r2SCAN+rVV10 predicts that orthorhombic Sr2Sn (space group Pnma) has a theoretical band gap of 0.44 eV. hybrid DFT (HSE06) gives ZrMo2O8 (space group C2/m) a theoretical band gap of 4.29 eV. DFT (r2SCAN) predicts that rhombohedral TlBiSe2 (space group R-3m) has a theoretical band gap of 0.47 eV. DFT (r2SCAN) predicts that hexagonal LiZnSb has a theoretical band gap of 0.82 eV. hybrid DFT (HSE06) gives BaLaF5 (space group Cm) a theoretical band gap of 9.06 eV. hybrid DFT (HSE06) predicts that trigonal MgB2C2 (space group P-3m1) has a theoretical band gap of 2.90 eV. r2SCAN+rVV10 predicts that rhombohedral Cs2Ca(SeO3)2 (space group R-3m) has a theoretical band gap of 4.86 eV. r2SCAN+rVV10 gives trigonal Na3H3TeSe2 (space group P3m1) a theoretical band gap of 2.47 eV. hybrid DFT (HSE06) gives InCrS3 (space group R3c) a theoretical band gap of 1.63 eV. DFT (r2SCAN) gives BaTeF6 (space group Pm) a theoretical band gap of 4.97 eV. r2SCAN+rVV10 gives Si2O3F2 (space group Fdd2) a theoretical band gap of 6.67 eV. hybrid DFT (HSE06) gives trigonal Si2HI (space group P3m1) a theoretical band gap of 1.85 eV. HSE06+D3 gives monoclinic LaBi2Te2I5 (space group P21/m) a theoretical band gap of 1.26 eV. hybrid DFT (HSE06) predicts that triclinic Li5Ca9(BO3)7F2 (space group P1) has a theoretical band gap of 6.02 eV. hybrid DFT (HSE06) gives monoclinic AgC4N3 (space group P21/m) a theoretical band gap of 3.53 eV. DFT (PBEsol) gives Cu3In2Ga (space group P6/mmm) a theoretical band gap of 0.00 eV.